{"formula": "AgZrTa", "sg": "Cmme", "xc": "PET-OMAD-S (machine-learned potential)", "average volume per atom [Å³ per atom]": 19}